Hg$_4$Cd$_3$ZnMg$_4$ (space group P-43m) by HSE06 → lowest optical phonon at the zone centre (negative if imaginary) 20.47 cm⁻¹
Cr$_4$VTi (space group F-43m) by HSE06 (remark: without LO-TO splitting) → highest zone-center phonon frequency 455 cm-1